r2SCAN run on SnCo4Se8 (F-43m, #216) finished: net magnetic moment μ = 0.0 μB per atom
r2SCAN run on Mn17Si2C4 (P21/m, #11) finished: net magnetic moment μ = 0.0 μB per atom
r2SCAN run on IrLa2O6 (P21/c, #14) finished: net magnetic moment μ = 0.0 μB per atom
r2SCAN run on Zr3Co2PdAl3 (P-62m) finished: net magnetic moment μ = 0.0 μB per atom
r²SCAN+rVV10 run on AmSI (R-3m) finished: net magnetic moment μ = 2.0 μB per atom
r2SCAN run on Y2Ni3 (Immm) finished: net magnetic moment μ = 0.0 μB per atom
r2SCAN run on Pa4MnO10 (I4/m, #87) finished: net magnetic moment μ = 0.2 μB per atom
r2SCAN run on Sr2GdPaO6 (Fm-3m) finished: net magnetic moment μ = 0.0 μB per atom
r2SCAN run on AuCu3Pd12 (P4/mmm, #123) finished: net magnetic moment μ = 0.0 μB per atom
r2SCAN run on Cs2PdIrO6 (P-3m1) finished: net magnetic moment μ = 0.0 μB per atom
r²SCAN+rVV10 run on LiUNpSe4 (Imma) finished: net magnetic moment μ = 0.9 μB per atom
r2SCAN run on AlAuFe2 (I4/mmm, #139) finished: net magnetic moment μ = 1.4 μB per atom
r2SCAN run on InFe2Sc8 (Imm2, #44) finished: net magnetic moment μ = 0.0 μB per atom
r²SCAN+rVV10 run on Rb2MnSiTe4 (I-42m) finished: net magnetic moment μ = 0.0 μB per atom
r2SCAN run on Sn4Sr12N3 (P4/mmm, #123) finished: net magnetic moment μ = 0.1 μB per atom
r²SCAN+rVV10 run on Pu2CuKTe4 (Cmcm, #63) finished: net magnetic moment μ = 0.0 μB per atom
r2SCAN run on Al2CuS4 (I-42m, #121) finished: net magnetic moment μ = 0.1 μB per atom
r2SCAN run on Cs2TlYbF6 (Fm-3m) finished: net magnetic moment μ = 0.1 μB per atom
r2SCAN run on GaCo5Y2B2 (P4/mbm, #127) finished: net magnetic moment μ = 0.0 μB per atom
r2SCAN run on CuNaKP2O7 (P21/c, #14) finished: net magnetic moment μ = 0.0 μB per atom
r²SCAN+U run on Na2CrSiO7C (P21/m, #11) finished: net magnetic moment μ = 0.2 μB per atom
r2SCAN run on In5Fe2Sc4 (P2/m, #10) finished: net magnetic moment μ = 0.2 μB per atom
r2SCAN run on Zn6Cr (Fm-3m, #225) finished: net magnetic moment μ = 0.0 μB per atom
r²SCAN+U run on CoBa2TeO6 (C2/m, #12) finished: net magnetic moment μ = 0.0 μB per atom
r²SCAN+U run on SnVO(PO4) (P-1) finished: net magnetic moment μ = 0.0 μB per atom
r²SCAN+U run on Ag3CrF6 (R-3c) finished: net magnetic moment μ = 0.3 μB per atom
r2SCAN run on Mn10HfSi2 (Cmcm, #63) finished: net magnetic moment μ = 0.3 μB per atom
r2SCAN run on AuNb2TiN (P4/mmm, #123) finished: net magnetic moment μ = 0.0 μB per atom
r²SCAN+rVV10 run on RuI2Cl2 (Cmmm, #65) finished: net magnetic moment μ = 0.2 μB per atom
r²SCAN+U run on CeH3S3O12 (P63, #173) finished: net magnetic moment μ = 0.1 μB per atom
r2SCAN run on GaMn6ZrGe5 (P-6m2, #187) finished: net magnetic moment μ = 0.0 μB per atom
r2SCAN run on MnVB4 (I-4m2, #119) finished: net magnetic moment μ = 0.0 μB per atom